DFT results

B3LYP-D4/C-PCM run on third transition state in the aqueous cleavage of the Si-Si bond of SiHF2-SiH3 (a cluster model of silicon) by HF2⁻ with NH4⁺, 3 further explicit waters, etchant at 1 mol/L, its parts already together, associative path; at this point: Si-Si breaks finished: Si-Si distance (bond to the leaving group) = 3.123 Å, magnitude of the imaginary frequency = 119 cm-1
r2SCAN run on InGaZnO4 (P2/m), F on O's site next to interstitial F, with its cations ordered, on the O site with 2 Ga + 2 Zn neighbours at a mean 1.99 Å, net spin 1 μB at charge +1 and 0 μB at charge 0 (remark: one charge would lose its carrier to a band; such energies were too low in their lab check) finished: vertical emission energy if radiative (electron capture at charge +1) = 1.54 eV, vertical photoionization energy (hole release from charge +1) = 0.25 eV
r2SCAN run on Ce-doped MgZnO2 (Pmc2₁) with 3.12% of the Mg sites replaced by Ce (6.6×10²⁰ cm⁻³), ordered alloy, periodic array of neutral dopants, at the undoped r2SCAN lattice, no spin-orbit coupling (remark: the same calculation in HSE06 missed its lab check) finished: calculated change in the band gap (undoped host with as many electrons in jellium) = -0.014 eV, rise of the absorption edge (undoped host with as many electrons in jellium) = 0.747 eV, optical effective mass (undoped host with as many electrons in jellium) = 0.438 m_e, unscreened plasma energy (undoped host with as many electrons in jellium) = 1.44 eV
r²SCAN on r²SCAN+rVV10 geometries run on amorphous SiOₓ with x = 1.75 (modelled as Si40O70), one N2 molecule, at one cell's bottleneck, in a ring of 7 Si and 7 O atoms, centred 1.96 Å from the nearest atom of the undisturbed glass, closest contact N to O 2.54 Å (remark: not checked against measurements; the glass is a bond-switching model) finished: barrier to permeation (highest point of the easiest path through the glass, relative to the free gas) = 1.26 eV, barrier to diffusion (highest point of the easiest path through the glass, relative to the lowest site) = 1.36 eV
B3LYP-D4/C-PCM run on the second transition state in the aqueous cleavage of the Zn-Te bond of Zn(OH)(H2O)2-TeH (a cluster model of ZnTe) by HF, 3 further explicit waters, etchant at 1 mol/L, a path on which the metal first binds the new group; at this point: Zn-Te breaks (remark: a structure keeps a stray imaginary mode) finished: Zn-Te distance (bond to the leaving group) = 3.520 Å, magnitude of the imaginary frequency = 56 cm-1
r2SCAN run on a-In–Ga–Zn–O with cation ratio In:Ga:Zn = 4:2:3, O vacancy holding one H (charge 0; as H on metal; the missing O was bonded to 1 In, 1 Ga and 1 Zn; nearest metals Ga at 2.1 Å, Zn at 2.2 Å, In at 2.5 Å, Zn at 3.0 Å and Zn at 3.5 Å) (remark: not checked against measurements; a learned potential made the glass; it may ionize in a larger cell; this form is never the stable one in HSE06) finished: standard deviation of the whole ESR pattern from In, Ga and H hyperfine splittings = 111.0 mT, standard deviation of the whole ESR pattern from In, Ga and H hyperfine splittings (without the nucleus that adds most) = 22.2 mT, participation ratio of the spin (as a share of a cell of about 170 atoms) = 0.029
ωB97M-V//ωB97X-D3(BJ) run on gas-phase ion-pair formation e⁻ + AsMe2(NEtMe) → AsMe2⁻ + NEtMe⁺ (rearranged) + e⁻ (remark: not checked against measurements) finished: thermochemical threshold energy at 0 K = 6.93 eV
LAK on r²SCAN geometries run on amorphous indium zinc oxide with an atomic In:Zn ratio of 1:5, Zn atom (bonded to 4 O; 2.90 Å from the defect) at an O vacancy holding two H (charge +2; as one H on metal and a hydroxyl; the missing O was bonded to 4 Zn; nearest metals Zn at 1.7 Å, Zn at 2.0 Å, Zn at 2.2 Å, Zn at 2.6 Å and In at 3.1 Å) (remark: such values missed their lab check; a learned potential made the glass; includes a lasting rearrangement of the glass) finished: quadrupole coupling C_Q of ⁶⁷Zn = 31.5 MHz
r²SCAN+rVV10 run on restructured clean β-Si3N4(0001) after a surface uptake of 6.0 HF nm⁻², 1.50 nm² cell (remark: a rebuilt layer, which a real surface needn't reach) finished: mean Bader charge before the modification (surface Si bonded to 1 F of the added atoms) = 3.09 e, mean Bader charge after the modification (surface Si bonded to 1 F of the added atoms) = 3.27 e, mean length of the intact back bonds to N before the modification (surface Si bonded to 1 F of the added atoms) = 1.726 Å, mean length of the intact back bonds to N after the modification (surface Si bonded to 1 F of the added atoms) = 1.709 Å
ωB97M-V/SMD//B3LYP-D4 run on third transition state in the aqueous cleavage of the Si-O bond of Si-OH at a corner of the cage Si4O6, whose other corners bear H (a cluster model of SiO2) by HF, 3 further explicit waters, etchant at 1 mol/L, associative path; at this point: Si-O breaks finished: Si-O Wiberg bond order (bond to the leaving group) = 0.13, intrinsic atomic orbital charge on the central Si = 1.97 e, intrinsic atomic orbital charge on the leaving O = -0.73 e
r2SCAN run on Y at the Σ19 symmetric tilt grain boundary of bcc Mo with boundary plane (116) and tilt axis [1-10], one solute atom per 0.61 nm² (remark: not checked against measurements) finished: free-surface segregation energy from a substitutional site in bulk Mo (negative if bound) (solute left where the cleavage finds it) = -2.53 eV
LDA run on perovskite-type SrHfO3 incorporating 1 In on the Hf sublattice and 1 H in the interstices per 8 formula units, lowest arrangement found, stress-free, space group P1, pseudocubic axes a ≤ b ≤ c, single domain at 0 K and fixed strain (remark: the same calculation in r2SCAN+rVV10 missed its lab check) finished: lowest principal static permittivity = 22.1, middle principal static permittivity = 24.7, highest principal static permittivity = 29.6
rev-vdW-DF2//r²SCAN+rVV10 run on F-adsorbed Ru(10-10) (θ = 17.4 F/nm², initially adsorbate-free surface), reaction 1/2 F2(g) → F(surface), 0.92 nm² cell (remark: r2SCAN+rVV10 missed its lab check; a rebuilt layer, which a real surface needn't reach; its electronic state is in doubt; r2SCAN+rVV10's magnetism here may be an artefact) finished: mean reaction energy (from zero up to this coverage) = -2.75 eV, mean reaction energy (from 13.1 per nm² up to this coverage) = -2.05 eV
r2SCAN run on FeAl(2 1 1) slab (Pm-3m), 16.2 Å slab, relaxed in the 1×1 cell, a cut that shares one atomic plane's atoms between the two sides, with Al outermost on one side and Fe on the other, on the side cut with Fe outermost, for the Fe atom 0.72 Å below the outermost atom (remark: a lower, probably false magnetic state was set aside) finished: outward displacement from the bulk site = -0.02 Å, lateral displacement from the bulk site = 0.15 Å, Bader charge = -1.30 e, shortest Fe-Fe distance = 2.208 Å
ωB97M-V without VV10//ωB97X-D3(BJ) run on gaseous AsMe2(NEt2), name: (diethylamino)dimethylarsine finished: dipole moment = 0.92 D
r2SCAN run on lanthanum and yttrium co-doped monoclinic HfO2 (P21/c) on 3.12% and 3.12% of cation sites respectively, with 1.56% of O sites vacant for charge compensation, stress-free, one quasi-random Hf30LaYO63 cell (remark: not checked against measurements) finished: mean optical permittivity = 4.51